DFT results

The N–F complex (N_O–F_O) in monoclinic Ga2O3 (charge +1, spin 1/2, on the O site with 3 Ga at a mean 1.91 Å and the O site with 3 Ga at a mean 1.87 Å, about C1 symmetry, nucleus: Ga with 1 N at 1.93 Å and 4 O at 1.94 to 2.08 Å, 1.93 Å from the atom with the most spin) was studied in HSE (remark: the isotropic part lacks core polarization), where its smallest-magnitude principal value of the ⁶⁹Ga hyperfine tensor equals -130 MHz, its ⁶⁹Ga principal hyperfine coupling constant (second largest in magnitude) equals -136 MHz and its ⁶⁹Ga principal hyperfine coupling constant (largest in magnitude) equals -138 MHz.